We ran DD-RSH-CAM on a substitutional cerium impurity at the bismuth site in rhombohedral bismuth selenide (R3̄m, No. 166) and found that its distance from the Ce atom to its nearest neighbour, Se (charge 0) is 2.96 Å and its displacement of the Ce atom from the lattice site (charge 0) is 0.03 Å.